Relaxed structures from a DFT study of interstitial Ga at the Frank partial of interstitial type in Si (Fd-3m)

They can include metastable forms and reference structures, such as a clean host or a free molecule. Learned potentials proposed many of the starting structures, and made any amorphous part.

The defect in the dipole's cell (GaSi624, charge -2, net moment 1 μB), relaxed in r2SCAN:
625
Lattice="20.0514 -20.3168 -0.0005 20.2121 20.3168 -0.0013 0 0 15.3992" pbc="T T T"
Si 25.351 -12.413 0.021
Si 18.632 -9.772 0.015
Si 20.879 -9.039 0.039
Si 14.142 -6.736 0.038
Si 25.562 6.822 0.007
Si 18.809 9.016 0.036
Si 21.058 9.769 0.01
Si 14.34 12.387 0.027
Si 25.367 -10.073 0.062
Si 27.654 -9.551 0.109
Si 27.651 -7.174 0.128
Si 20.898 -6.696 0.082
Si 29.923 -6.614 0.143
Si 23.171 -6.035 0.107
Si 16.376 -5.884 0.066
Si 23.2 -3.677 0.147
Si 16.39 -3.509 0.118
Si 11.806 -2.804 0.117
Si 18.667 -2.739 0.131
Si 21.045 2.744 0.118
Si 23.317 3.533 0.098
Si 16.462 3.599 0.138
Si 23.34 5.916 0.051
Si 16.506 5.974 0.099
Si 9.78 6.545 0.134
Si 18.786 6.665 0.074
Si 12.047 7.122 0.122
Si 12.046 9.5 0.108
Si 14.328 10.044 0.061
Si 29.937 -4.234 0.195
Si 25.47 -3.007 0.183
Si 18.721 -0.368 0.195
Si 20.995 0.371 0.198
Si 14.175 2.888 0.168
Si 9.758 4.152 0.177
Si 25.421 -0.631 0.326
Si 14.182 0.471 0.282
Si 11.921 -0.295 0.425
Si 27.703 -0.34 0.614
Ga 28.667 1.729 1.303
Si 8.294 -1.338 1.469
Si 31.252 1.387 1.532
Si 6.006 -1.138 1.593
Si 5.944 1.122 1.65
Si 33.583 1.151 1.595
Si 35.806 -1.937 1.744
Si 33.689 -1.113 1.678
Si 3.832 1.948 1.736
Si 37.783 1.976 1.736
Si 22.074 18.348 1.729
Si 19.925 19.156 1.75
Si 19.721 -19.15 1.75
Si 17.544 -15.997 1.832
Si 6.393 -4.763 1.835
Si 8.512 -3.631 1.838
Si 31.204 3.727 1.819
Si 33.321 4.836 1.827
Si 22.13 16.007 1.831
Si 24.111 -16.071 1.868
Si 19.741 -15.213 1.852
Si 26.439 -13.267 1.946
Si 13.091 -13.156 1.859
Si 19.739 -12.883 1.895
Si 15.269 -12.205 1.885
Si 21.976 -12.164 1.919
Si 15.272 -9.849 1.923
Si 10.811 -9.537 1.886
Si 17.5 -9.012 1.946
Si 10.863 -7.169 1.885
Si 33.326 -4.748 1.908
Si 35.616 -4.244 1.874
Si 6.357 4.727 1.898
Si 28.851 7.276 1.873
Si 22.208 9.031 1.938
Si 28.891 9.637 1.888
Si 24.433 9.9 1.912
Si 17.71 12.15 1.92
Si 24.44 12.255 1.878
Si 19.944 12.882 1.894
Si 26.626 13.229 1.859
Si 19.935 15.214 1.853
Si 28.742 -10.465 2.038
Si 21.996 -9.832 1.962
Si 24.274 -9.219 1.991
Si 24.292 -6.864 2.031
Si 17.517 -6.651 1.989
Si 12.981 -6.01 1.969
Si 19.778 -5.889 2.011
Si 12.975 -3.581 2.035
Si 24.49 2.759 2.009
Si 19.897 3.524 2.043
Si 26.683 3.78 1.982
Si 19.93 5.889 2.001
Si 26.702 6.159 1.967
Si 22.192 6.667 1.977
Si 15.397 6.818 2.022
Si 8.694 7.476 2.045
Si 15.418 9.181 1.988
Si 17.693 9.813 1.959
Si 10.963 10.407 2.039
Si 13.255 13.241 1.953
Si 31.009 -7.539 2.056
Si 26.575 -6.263 2.063
Si 26.605 -3.871 2.103
Si 19.814 -3.523 2.054
Si 22.1 -2.805 2.074
Si 15.234 -2.73 2.051
Si 22.131 -0.418 2.135
Si 17.579 0.42 2.126
Si 17.608 2.796 2.066
Si 10.796 3.147 2.137
Si 13.077 3.789 2.084
Si 13.117 6.193 2.05
Si 28.923 -3.387 2.23
Si 15.313 -0.339 2.179
Si 24.396 0.338 2.201
Si 10.879 0.713 2.427
Si 28.805 -1.061 2.599
Si 8.823 -0.069 3.332
Si 30.813 0.015 3.362
Si 5.027 -1.927 3.541
Si 34.594 1.942 3.534
Si 32.512 -1.613 3.609
Si 2.87 -1.161 3.644
Si 36.756 1.174 3.644
Si 7.146 1.591 3.569
Si 20.74 -18.35 3.678
Si 36.817 -1.142 3.666
Si 2.828 1.151 3.66
Si 29.954 4.208 3.749
Si 34.496 4.239 3.745
Si 18.906 18.355 3.678
Si 20.819 -16.009 3.772
Si 23.038 -15.277 3.796
Si 16.454 -15.228 3.765
Si 23.069 -12.965 3.841
Si 16.42 -12.904 3.806
Si 18.633 -12.105 3.826
Si 11.955 -10.206 3.811
Si 7.583 -7.684 3.796
Si 9.714 -6.522 3.802
Si 5.187 -4.215 3.752
Si 9.737 -4.139 3.788
Si 32.246 -3.907 3.838
Si 27.979 2.74 3.755
Si 7.444 3.873 3.819
Si 29.998 6.588 3.778
Si 32.12 7.753 3.782
Si 27.744 10.275 3.817
Si 21.059 12.11 3.822
Si 23.271 12.924 3.802
Si 16.617 12.953 3.843
Si 23.228 15.245 3.762
Si 16.639 15.269 3.8
Si 18.853 16.011 3.773
Si 25.351 -12.416 3.873
Si 25.367 -10.077 3.914
Si 18.639 -9.765 3.868
Si 14.111 -9.144 3.851
Si 20.888 -9.026 3.891
Si 14.134 -6.755 3.892
Si 20.913 -6.677 3.932
Si 16.368 -5.893 3.918
Si 23.337 3.52 3.945
Si 23.346 5.909 3.903
Si 16.507 5.974 3.949
Si 18.786 6.664 3.924
Si 25.559 6.838 3.896
Si 18.808 9.016 3.886
Si 25.581 9.217 3.855
Si 21.057 9.768 3.861
Si 14.328 10.042 3.913
Si 14.34 12.386 3.879
Si 27.654 -9.558 3.963
Si 27.656 -7.184 3.986
Si 29.939 -6.667 4.028
Si 23.191 -6.002 3.957
Si 23.235 -3.63 3.995
Si 16.386 -3.515 3.97
Si 25.517 -2.938 4.026
Si 11.805 -2.802 3.97
Si 18.662 -2.742 3.982
Si 18.715 -0.37 4.045
Si 20.988 0.369 4.047
Si 21.055 2.743 3.969
Si 14.175 2.889 4.018
Si 16.462 3.599 3.989
Si 9.759 4.151 4.027
Si 9.78 6.545 3.985
Si 12.048 7.121 3.974
Si 12.047 9.498 3.962
Si 29.961 -4.309 4.109
Si 14.182 0.472 4.132
Si 25.509 -0.528 4.151
Si 11.921 -0.295 4.276
Si 27.777 0.17 4.338
Si 8.293 -1.336 5.32
Si 31.334 1.332 5.334
Si 6.005 -1.136 5.443
Si 33.629 1.146 5.448
Si 33.719 -1.118 5.524
Si 5.943 1.124 5.5
Si 19.717 -19.149 5.597
Si 35.829 -1.949 5.597
Si 3.83 1.948 5.586
Si 37.779 1.977 5.577
Si 22.071 18.353 5.577
Si 19.921 19.157 5.599
Si 24.111 -16.071 5.718
Si 17.548 -15.997 5.683
Si 19.744 -15.211 5.703
Si 13.064 -13.2 5.706
Si 19.745 -12.879 5.746
Si 15.248 -12.227 5.732
Si 10.803 -9.556 5.733
Si 10.866 -7.184 5.733
Si 6.392 -4.758 5.688
Si 35.623 -4.253 5.727
Si 8.511 -3.628 5.69
Si 31.166 3.648 5.655
Si 6.358 4.726 5.748
Si 33.287 4.786 5.676
Si 28.836 7.215 5.712
Si 28.896 9.592 5.728
Si 24.437 12.262 5.736
Si 19.943 12.882 5.743
Si 26.623 13.235 5.714
Si 19.934 15.214 5.701
Si 22.126 16.013 5.678
Si 26.44 -13.269 5.797
Si 21.981 -12.158 5.769
Si 15.262 -9.867 5.772
Si 22.004 -9.823 5.812
Si 24.281 -9.205 5.84
Si 17.492 -9.02 5.795
Si 17.514 -6.658 5.838
Si 12.977 -6.014 5.819
Si 33.333 -4.751 5.763
Si 26.773 3.533 5.751
Si 26.744 6.003 5.768
Si 22.191 6.661 5.825
Si 22.206 9.028 5.788
Si 15.418 9.18 5.839
Si 17.692 9.813 5.809
Si 24.426 9.908 5.773
Si 17.709 12.149 5.769
Si 13.257 13.238 5.809
Si 28.744 -10.468 5.891
Si 31.018 -7.561 5.932
Si 24.305 -6.843 5.878
Si 26.587 -6.234 5.908
Si 19.777 -5.892 5.86
Si 26.62 -3.83 5.946
Si 12.975 -3.584 5.885
Si 19.813 -3.528 5.903
Si 22.1 -2.805 5.922
Si 15.233 -2.731 5.902
Si 24.495 2.72 5.869
Si 17.609 2.795 5.915
Si 19.899 3.523 5.891
Si 13.078 3.788 5.934
Si 19.929 5.888 5.851
Si 13.117 6.19 5.901
Si 15.397 6.817 5.872
Si 8.694 7.474 5.897
Si 10.967 10.393 5.904
Si 28.907 -3.228 6.029
Si 22.126 -0.427 5.978
Si 15.313 -0.339 6.03
Si 24.389 0.326 6.031
Si 17.577 0.419 5.977
Si 10.796 3.147 5.987
Si 28.812 -0.801 6.326
Si 10.88 0.714 6.277
Si 8.823 -0.067 7.181
Si 30.841 0.066 7.21
Si 5.024 -1.921 7.39
Si 32.521 -1.593 7.446
Si 7.145 1.591 7.419
Si 34.617 1.936 7.395
Si 20.736 -18.348 7.527
Si 2.866 -1.16 7.494
Si 36.826 -1.145 7.521
Si 2.824 1.152 7.51
Si 36.775 1.17 7.496
Si 18.913 18.353 7.532
Si 20.823 -16.007 7.622
Si 23.041 -15.273 7.645
Si 16.449 -15.229 7.611
Si 9.712 -6.53 7.645
Si 5.182 -4.208 7.6
Si 9.74 -4.145 7.635
Si 29.952 4.162 7.61
Si 34.491 4.231 7.593
Si 29.979 6.556 7.63
Si 32.105 7.73 7.632
Si 27.744 10.252 7.649
Si 27.8 12.615 7.635
Si 23.262 12.938 7.648
Si 23.223 15.256 7.61
Si 18.857 16.01 7.625
Si 23.074 -12.961 7.69
Si 16.417 -12.905 7.652
Si 25.355 -12.409 7.722
Si 18.632 -12.104 7.673
Si 11.948 -10.222 7.657
Si 18.641 -9.763 7.716
Si 14.104 -9.153 7.698
Si 20.892 -9.02 7.739
Si 14.132 -6.761 7.739
Si 32.243 -3.885 7.681
Si 7.444 3.872 7.67
Si 23.348 5.893 7.746
Si 25.585 6.759 7.697
Si 18.807 9.016 7.736
Si 25.596 9.163 7.678
Si 21.054 9.767 7.708
Si 21.056 12.111 7.671
Si 14.343 12.385 7.732
Si 16.62 12.951 7.695
Si 16.643 15.266 7.653
Si 25.372 -10.067 7.762
Si 27.659 -9.544 7.81
Si 27.658 -7.164 7.831
Si 20.92 -6.669 7.781
Si 23.2 -5.987 7.805
Si 16.366 -5.896 7.766
Si 23.245 -3.611 7.845
Si 16.386 -3.517 7.819
Si 11.805 -2.802 7.818
Si 18.663 -2.743 7.831
Si 21.053 2.739 7.818
Si 27.893 2.797 7.753
Si 23.334 3.51 7.79
Si 16.463 3.598 7.838
Si 16.506 5.973 7.799
Si 9.781 6.543 7.836
Si 18.784 6.663 7.773
Si 12.05 7.113 7.827
Si 12.051 9.485 7.818
Si 14.33 10.041 7.765
Si 29.927 -6.6 7.858
Si 29.939 -4.208 7.917
Si 25.532 -2.908 7.877
Si 18.716 -0.372 7.894
Si 20.99 0.366 7.894
Si 14.176 2.888 7.868
Si 9.758 4.15 7.877
Si 25.52 -0.484 7.987
Si 14.183 0.472 7.983
Si 11.922 -0.295 8.126
Si 27.782 0.274 8.151
Si 8.293 -1.336 9.166
Si 31.358 1.345 9.199
Si 6.005 -1.136 9.293
Si 5.942 1.124 9.35
Si 33.647 1.147 9.308
Si 35.823 -1.948 9.447
Si 33.712 -1.117 9.379
Si 3.83 1.949 9.435
Si 37.783 1.977 9.434
Si 22.072 18.353 9.432
Si 19.72 -19.148 9.45
Si 17.549 -15.996 9.529
Si 19.746 -15.209 9.55
Si 6.393 -4.759 9.53
Si 8.511 -3.628 9.533
Si 31.172 3.653 9.52
Si 33.291 4.789 9.527
Si 26.623 13.233 9.548
Si 22.127 16.013 9.532
Si 19.923 19.157 9.454
Si 24.113 -16.071 9.567
Si 26.441 -13.267 9.645
Si 13.066 -13.198 9.552
Si 19.747 -12.878 9.592
Si 15.25 -12.225 9.579
Si 21.983 -12.155 9.617
Si 15.262 -9.866 9.618
Si 10.8 -9.557 9.577
Si 17.493 -9.019 9.643
Si 10.865 -7.184 9.576
Si 33.327 -4.74 9.608
Si 35.621 -4.251 9.574
Si 6.359 4.727 9.598
Si 26.722 6.037 9.64
Si 28.83 7.219 9.562
Si 22.207 9.025 9.631
Si 28.893 9.594 9.571
Si 24.427 9.903 9.586
Si 17.71 12.149 9.622
Si 24.437 12.259 9.563
Si 19.944 12.882 9.594
Si 19.935 15.214 9.553
Si 28.744 -10.463 9.737
Si 22.007 -9.82 9.66
Si 24.284 -9.198 9.688
Si 24.308 -6.835 9.726
Si 17.516 -6.657 9.686
Si 12.976 -6.014 9.665
Si 19.779 -5.889 9.708
Si 12.976 -3.584 9.731
Si 15.233 -2.731 9.749
Si 24.478 2.732 9.732
Si 19.899 3.521 9.74
Si 26.734 3.593 9.678
Si 19.93 5.886 9.698
Si 22.193 6.659 9.668
Si 15.397 6.816 9.723
Si 8.695 7.477 9.745
Si 15.419 9.179 9.69
Si 17.693 9.813 9.66
Si 10.964 10.408 9.74
Si 13.254 13.247 9.654
Si 31.01 -7.538 9.755
Si 26.59 -6.222 9.757
Si 26.626 -3.813 9.795
Si 19.815 -3.526 9.751
Si 22.103 -2.801 9.773
Si 22.129 -0.424 9.828
Si 17.58 0.419 9.827
Si 17.61 2.794 9.765
Si 10.796 3.146 9.836
Si 13.077 3.786 9.785
Si 13.118 6.188 9.754
Si 28.904 -3.172 9.868
Si 15.315 -0.34 9.879
Si 24.393 0.335 9.884
Si 10.879 0.713 10.126
Si 28.8 -0.723 10.178
Si 8.823 -0.069 11.03
Si 30.841 0.094 11.082
Si 5.027 -1.926 11.24
Si 32.507 -1.584 11.301
Si 2.871 -1.16 11.346
Si 7.146 1.591 11.269
Si 34.617 1.943 11.259
Si 20.739 -18.349 11.379
Si 5.187 -4.215 11.448
Si 36.818 -1.144 11.373
Si 2.828 1.151 11.361
Si 36.774 1.171 11.352
Si 34.5 4.24 11.442
Si 18.907 18.354 11.384
Si 20.822 -16.008 11.471
Si 23.04 -15.274 11.494
Si 16.457 -15.225 11.458
Si 23.072 -12.962 11.539
Si 16.423 -12.902 11.497
Si 18.637 -12.102 11.52
Si 11.95 -10.212 11.502
Si 14.108 -9.148 11.544
Si 7.584 -7.685 11.477
Si 9.713 -6.521 11.486
Si 9.738 -4.139 11.48
Si 32.241 -3.88 11.53
Si 7.444 3.873 11.519
Si 29.958 4.187 11.467
Si 29.985 6.579 11.479
Si 25.549 6.843 11.529
Si 32.114 7.742 11.478
Si 25.578 9.22 11.511
Si 27.741 10.276 11.485
Si 21.06 12.109 11.519
Si 23.271 12.923 11.492
Si 16.617 12.954 11.545
Si 23.229 15.245 11.457
Si 16.64 15.269 11.503
Si 18.855 16.01 11.474
Si 25.353 -12.41 11.57
Si 25.37 -10.07 11.61
Si 18.643 -9.761 11.563
Si 20.892 -9.02 11.588
Si 14.133 -6.758 11.585
Si 20.92 -6.669 11.63
Si 16.367 -5.894 11.613
Si 27.895 2.829 11.629
Si 23.34 5.909 11.6
Si 16.508 5.973 11.648
Si 18.787 6.664 11.621
Si 18.809 9.016 11.585
Si 21.058 9.767 11.556
Si 14.328 10.045 11.612
Si 14.34 12.389 11.578
Si 27.656 -9.546 11.657
Si 27.654 -7.167 11.676
Si 29.924 -6.604 11.686
Si 23.2 -5.989 11.654
Si 29.937 -4.219 11.738
Si 23.244 -3.613 11.696
Si 16.386 -3.516 11.666
Si 25.531 -2.91 11.731
Si 11.805 -2.801 11.664
Si 18.663 -2.742 11.679
Si 18.721 -0.371 11.745
Si 20.998 0.367 11.749
Si 21.051 2.742 11.671
Si 14.175 2.887 11.718
Si 23.33 3.52 11.655
Si 16.462 3.598 11.687
Si 9.759 4.151 11.727
Si 9.78 6.545 11.684
Si 12.048 7.121 11.674
Si 12.047 9.498 11.661
Si 25.514 -0.486 11.843
Si 14.183 0.471 11.831
Si 11.921 -0.294 11.974
Si 27.76 0.288 12.039
Si 8.294 -1.337 13.017
Si 6.007 -1.138 13.142
Si 31.338 1.38 13.083
Si 33.695 -1.106 13.235
Si 5.943 1.122 13.199
Si 33.629 1.159 13.165
Si 19.721 -19.149 13.301
Si 35.809 -1.941 13.3
Si 3.831 1.949 13.286
Si 37.784 1.977 13.288
Si 22.074 18.348 13.279
Si 19.924 19.156 13.302
Si 24.111 -16.07 13.417
Si 17.549 -15.996 13.379
Si 19.745 -15.211 13.399
Si 13.082 -13.177 13.398
Si 19.743 -12.88 13.443
Si 15.263 -12.216 13.425
Si 10.807 -9.538 13.423
Si 10.862 -7.169 13.422
Si 6.393 -4.762 13.382
Si 35.617 -4.246 13.424
Si 8.512 -3.63 13.384
Si 26.684 3.737 13.444
Si 31.181 3.706 13.381
Si 6.358 4.727 13.447
Si 33.308 4.81 13.374
Si 26.696 6.138 13.446
Si 28.84 7.267 13.403
Si 28.887 9.632 13.41
Si 24.429 9.905 13.45
Si 24.439 12.259 13.422
Si 19.946 12.88 13.442
Si 26.626 13.23 13.402
Si 19.936 15.213 13.402
Si 22.13 16.007 13.379
Si 26.439 -13.266 13.495
Si 21.979 -12.159 13.466
Si 15.267 -9.857 13.465
Si 22.001 -9.826 13.51
Si 24.279 -9.209 13.536
Si 17.497 -9.016 13.491
Si 17.516 -6.654 13.534
Si 12.98 -6.01 13.513
Si 33.324 -4.741 13.457
Si 19.928 5.89 13.549
Si 22.189 6.668 13.522
Si 22.206 9.032 13.484
Si 15.419 9.18 13.537
Si 17.694 9.813 13.509
Si 17.711 12.15 13.47
Si 13.252 13.248 13.503
Si 28.742 -10.463 13.585
Si 31.005 -7.53 13.599
Si 24.3 -6.849 13.575
Si 26.582 -6.239 13.605
Si 19.778 -5.891 13.557
Si 26.619 -3.838 13.644
Si 12.975 -3.581 13.58
Si 19.813 -3.525 13.6
Si 22.101 -2.808 13.625
Si 15.234 -2.73 13.599
Si 24.484 2.74 13.594
Si 17.606 2.795 13.614
Si 19.893 3.525 13.59
Si 13.077 3.788 13.634
Si 13.117 6.192 13.6
Si 15.397 6.817 13.571
Si 8.694 7.477 13.593
Si 10.961 10.414 13.587
Si 28.913 -3.229 13.688
Si 22.14 -0.424 13.686
Si 15.314 -0.339 13.728
Si 17.58 0.419 13.676
Si 10.796 3.147 13.686
Si 24.413 0.326 13.753
Si 28.793 -0.826 14.023
Si 10.879 0.713 13.975
Si 8.823 -0.07 14.88
Si 30.796 0.064 14.914
Si 5.028 -1.927 15.09
Si 7.146 1.591 15.119
Si 34.608 1.944 15.111
Si 20.74 -18.35 15.229
Si 32.487 -1.59 15.153
Si 2.871 -1.163 15.194
Si 36.818 -1.142 15.22
Si 2.828 1.15 15.21
Si 36.767 1.173 15.203
Si 18.907 18.354 15.231
Si 20.819 -16.008 15.321
Si 23.038 -15.275 15.344
Si 16.455 -15.228 15.309
Si 9.715 -6.526 15.343
Si 5.187 -4.215 15.3
Si 9.737 -4.141 15.334
Si 34.498 4.241 15.295
Si 30.066 4.468 15.316
Si 30.068 6.776 15.326
Si 32.183 7.842 15.329
Si 27.748 10.268 15.35
Si 27.797 12.628 15.334
Si 23.271 12.924 15.348
Si 23.229 15.245 15.31
Si 18.855 16.01 15.323
Si 23.069 -12.963 15.39
Si 16.417 -12.905 15.351
Si 18.63 -12.11 15.371
Si 11.978 -10.142 15.354
Si 14.133 -9.116 15.396
Si 32.238 -3.889 15.383
Si 27.935 3.512 15.372
Si 7.444 3.872 15.369
Si 25.585 9.206 15.379
Si 21.059 12.111 15.371
Si 16.617 12.955 15.393
Si 16.638 15.272 15.351
